First-principles data

EAM (force field) gives Cu2Co5 in Immm, orthorhombic a volume of 11.3 A^3/atom.